r2SCAN meta-GGA predicts that CaNi$_{3}$CuAg in Amm2 has a density of states within about 0.4 eV of the Fermi level of 0.965 states/eV per atom and an energy of mixing from CaNi3Cu2 and CaNi3Ag2 in the P6/mmm structure of 17.76 meV/atom.
vdW-DF3-opt1 gives Hg substituting for Al (site 4 of 4) in Ag5Cu2Al7 in P-6m2 (14.3% Hg) a density of states within about 0.4 eV of the Fermi level of 0.253 states/eV per atom.
HSE06 hybrid DFT gives the point defect Al$_{\mathrm{Si}}$ in ordered TaNiGe$_{0.5}$Si$_{0.5}$ in Pmc2$_{1}$ (site fraction 1/4) a density of states within about 0.4 eV of the Fermi level of 0.410 states/eV per atom.
r²SCAN+rVV10 predicts that Pd substituting for Ni (site 1 of 5) in Cr3Ni12Zn in P4/mmm (8.33% Pd) has a density of states within about 0.4 eV of the Fermi level of 1.080 states/eV per atom, a spin polarisation near the Fermi level of 29.68 %, a net spin moment of the cell of 8.178 μB and a largest spin moment on one atom of 3.022 μB.
r2SCAN meta-GGA predicts that Sc5Rh2Au in Fmmm has a density of states within about 0.4 eV of the Fermi level of 0.843 states/eV per atom.
optB88-vdW gives La$_{2}$CuZn$_{4}$Al$_{3}$ in P$\bar{4}$m2 a density of states within about 0.4 eV of the Fermi level of 0.483 states/eV per atom.
DFT-LDA predicts that a neutral Ga-on-La antisite in La2YGaN in P4/mmm (30-atom cell) has a density of states within about 0.4 eV of the Fermi level of 0.604 states/eV per atom.
HSE06 hybrid DFT gives the point defect Y$_{\mathrm{Pt}}^{0}$ in YPt$_{2}$Cu in P4/mmm (32-atom supercell) a density of states within about 0.4 eV of the Fermi level of 0.243 states/eV per atom.
HSE06 hybrid DFT gives the point defect V$_{\mathrm{Mo}}^{0}$ in NaMo$_{6}$Se$_{8}$ in R$\bar{3}$ (30-atom supercell) (remark: doubtful: the average over energy may be far from the value at the Fermi level itself, and can even change the other way) a density of states within about 0.4 eV of the Fermi level of 0.267 states/eV per atom.
r2SCAN meta-GGA predicts that 1T-PtSe$_{2}$ has a density of states within about 0.4 eV of the Fermi level of 0.211 states/eV per atom.
v2-sregTM gives RuPtNi2Al2 in P4mm a density of states within about 0.4 eV of the Fermi level of 0.861 states/eV per atom.
HSE06 hybrid DFT predicts that a neutral Cd vacancy in YbCu4Cd in F-43m (24-atom cell) (remark: doubtful) has a density of states within about 0.4 eV of the Fermi level of 0.351 states/eV per atom.
r2SCAN meta-GGA gives Fe$_{2}$Co$_{5}$Ge in Pbam (remark: doubtful: it relaxed to a cell whose proportions differ from the given one's by over 8%) a density of states within about 0.4 eV of the Fermi level of 0.627 states/eV per atom, a spin polarisation near the Fermi level of -46.89 % and a largest spin moment on one atom of 3.037 μB.
r²SCAN+SOC gives Ge substituting for W in WAl12 in Im-3 (1 in 4) a density of states within about 0.4 eV of the Fermi level of 0.303 states/eV per atom.
HSE06 hybrid DFT predicts that the point defect Ca$_{\mathrm{Nb}}$ in Nb$_{2}$AlC MAX phase in P6$_{3}$/mmc (Ca doping level: 25%) has a density of states within about 0.4 eV of the Fermi level of 0.413 states/eV per atom.
DFT (PBEsol) predicts that the point defect V$_{\mathrm{Pt}}^{0}$ (site 5 of 5) in NbMoPt$_{14}$ in P4/mmm (32-atom supercell) has a density of states within about 0.4 eV of the Fermi level of 0.887 states/eV per atom.
r2SCAN meta-GGA gives the point defect O$_{\mathrm{N}}$ in Ca$_{2}$CoNiN$_{2}$ in P4$_{2}$/mnm (site fraction 1/8) a density of states within about 0.4 eV of the Fermi level of 0.373 states/eV per atom, a spin polarisation near the Fermi level of 29.07 %, a net spin moment of the cell of 5.01 μB and a largest spin moment on one atom of 1.519 μB.
r²SCAN+D3(BJ)-ATM predicts that Sb substituting for Zn (12-fold site) in Zr3Zn3N in Fd-3m (1 in 12) has a density of states within about 0.4 eV of the Fermi level of 0.578 states/eV per atom.
N12 gives Sr$_{2}$Ni$_{4}$SnSb$_{3}$ in P$\bar{4}$m2 a density of states within about 0.4 eV of the Fermi level of 0.593 states/eV per atom.
HSE06 hybrid DFT predicts that CaYPd5Ge2 in P4/mmm has a density of states within about 0.4 eV of the Fermi level of 0.388 states/eV per atom.
HISS gives a neutral Au-on-Pd antisite (next to 3 Au, 4 Pd and 5 Pt) in Pt3Pd4Au in C2/m (32-atom cell) a density of states within about 0.4 eV of the Fermi level of 0.913 states/eV per atom.
BEEF-vdW predicts that Zr$_{2}$NiAu$_{3}$Al$_{2}$ in P3m1 has a density of states within about 0.4 eV of the Fermi level of 0.519 states/eV per atom.
HISS predicts that the point defect V$_{\mathrm{Si}}^{0}$ (site 5 of 7) in ordered Si$_{3.5}$Ge$_{1.5}$C$_{2}$ in P1 (28-atom supercell) has a density of states within about 0.4 eV of the Fermi level of 0.108 states/eV per atom.
r2SCAN meta-GGA gives the point defect Sr$_{\mathrm{Pt}}^{0}$ in BaSrPtZn in R3m (28-atom supercell) a density of states within about 0.4 eV of the Fermi level of 0.778 states/eV per atom.